DFT results

At the harmonic transition-state theory on RPBE//rev-vdW-DF2 level, the reaction CH3CH2OH* → CH3CHOH* + H* on Ru(0001) precovered with 1.9 (EtCp) per nm² (1.59 nm² cell) shows a log10(k_rev/s⁻¹) at 300 °C, per site at unit coverages of 0.8 and a log10 of the reactive sticking probability at 300 °C, assuming no blocking by the layer of -18.7.

According to harmonic transition-state theory on rev-vdW-DF2, Si₂H₆* dissociation into SiH₃SiH₂* and H* on the Si-terminated (112) surface of tetragonal MoSi₂ with 19.4 preadsorbed Mo atoms per nm² (cell cross-section 1.24 nm^2) (remark: this method missed its lab check on clean surfaces' barriers; an adsorbed state may be short-lived; a pose with a barely broken bond is lower; the surface itself rearranges; the layer rearranges into a lower form than its reference; only an estimate, as no saddle converged) has a log10(k_rev/s⁻¹) at 300 °C, per site at unit coverages of 5.6.

According to harmonic transition-state theory on RPBE//rev-vdW-DF2, Ti(CH₃C(CH₂)CH₃)Br₃* → TiBr₃* + CH₃C(CH₂)CH₃* on the Al-terminated Al₃Ti(110) surface (remark: the program warned about an electronic state) has a log10(k_rev/s⁻¹) at 300 °C, per site at unit coverages of 3.7.

According to harmonic transition-state theory on optB88-vdW//rev-vdW-DF2, the reaction Al(CH2CHCH2)(C2H5)2* → Al(CH2CHCH2)(C2H5)* + C2H5* on Al/Rh-terminated RhAl(110) (remark: the same calculation in rev-vdW-DF2 missed its lab check on barriers; a bond is so stretched that an adsorbate may be little more than its pieces) has a log10(k_rev/s⁻¹) at 300 °C, per site at unit coverages of 10.0.

At the harmonic transition-state theory on optB88-vdW//rev-vdW-DF2 level, *Al(C₂H₅)₃Cl + *RuCl(CO)₃ → *Al(C₂H₅)₂Cl + *Ru(C₂H₅)Cl(CO)₃ on Al-terminated RuAl(100) (remark: the same calculation in rev-vdW-DF2 missed its lab check on barriers; the barrier may be too low, as DFT didn't follow the whole path; the barrier may be far too high, as the path may not begin at the reactant's lowest pose; an earlier saddle may be higher) shows a log10(k_rev/s⁻¹) at 300 °C, per site at unit coverages of -1.8.

At the harmonic transition-state theory on optB88-vdW//rev-vdW-DF2 level, Si₃H₈(ads) → SiH₃SiHSiH₃(ads) + H(ads) on CoSi₂(110) with mixed Co/Si termination (remark: the same calculation in rev-vdW-DF2 missed its lab check on barriers; an adsorbate has partly split; a lower path, on which other bonds change too, may exist; it probably has a faster way to split; only an estimate, as no saddle converged; a reactant or product has no intact minimum) shows a log10(k_rev/s⁻¹) at 300 °C, per site at unit coverages of -1.9.

According to harmonic transition-state theory on rev-vdW-DF2, SiI₃CH₃(ads) → SiI₂CH₃(ads) + I(ads) on Si-terminated TaSi₂(101̄2) (remark: this method missed its lab check on barriers; the surface itself rearranges) has a log10(k_rev/s⁻¹) at 300 °C, per site at unit coverages of -3.2.

According to harmonic transition-state theory on r2SCAN+rVV10//rev-vdW-DF2, the reaction CH3C(CH2)CH2* → tmm* + H* on Mo/N-terminated β-Mo2N(001) (tmm: trimethylenemethane) (remark: the same calculation in rev-vdW-DF2 missed its lab check on barriers; the program warned about an electronic state) has a log10(k_rev/s⁻¹) at 300 °C, per site at unit coverages of 5.0.